Calculated properties

compound, symmetry, functional, ρ [g cm⁻³], formation energy with respect to competing phases [meV per atom], cohesive energy [eV per atom], D(EF) [per eV per atom]
Ni3Cu2Pb, P4/nmm, DFT (r2SCAN), 9.83, 87, 4.01, 0.67